Computed values

| formula | symmetry | theory | bulk modulus [GPa] |
|---|---|---|---|
| Ru2Ir2Si3P | P2_1/c, #14 | DFT (r2SCAN) | 239 |
| Ba2MnO3 | C2/c, #15 | r²SCAN+U | 75 |
| Ca2W3O8 | Cm, #8 | r²SCAN+U | 147 |
| Mo2Al3Si | C2, #5 | DFT (r2SCAN) | 172 |
| Rh4Ge3Bi | R3, #146 | r²SCAN+rVV10 | 92 |
| LiAgCdSiO4 | I-4, #82 | r²SCAN+rVV10 | 95 |
| indium arsenate | Cmcm, #63 | DFT (r2SCAN) | 84 |
| Mn2C | I4/m, #87 | DFT (r2SCAN) | 98 |
| CaSb2O4 | P4_2/mbc, #135 | DFT (r2SCAN) | 40 |
| Hf4ZrN4 | I4/m, #87 | DFT (r2SCAN) | 238 |
| C14 ScFe2 | P63/mmc | DFT (r2SCAN) | 111 |
| tristrontium silicate | P6_3mc, #186 | DFT (r2SCAN) | 90 |